At the r²SCAN level, rhombohedral SrAl2Sb2O7 [R32] shows an electron mass (in the ab plane) of 0.59 m_e.